## monoclinic ZrO2 (P21/c), La on Zr's site next to Nb on Zr's site, charge +1, spin 1/2, about C1 symmetry, nucleus: O with 1 O at 2.10 Å and 4 Zr at 2.21 to 2.51 Å, with the most spin
r²SCAN on HSE06 geometries results
remark: a lower, rearranged state exists
¹⁷O quadrupole coupling constant: -6.84 MHz
Voronoi spin population of the atom: 0.456 electrons